First-principles data

When the AlH(a) → Al(a) + H(a) dissociation step on the Ru(0001) facet is calculated with RPBE//rev-vdW-DF2 (remark: this method puts whole depositions too far uphill), the reaction energy (each species adsorbed separately) is -0.17 eV.

When the reaction CH3CH* → CH3* + CH* on Mo(110) is calculated with rev-vdW-DF2 (remark: not checked against measurements), the reaction energy (each species adsorbed separately) is -0.81 eV.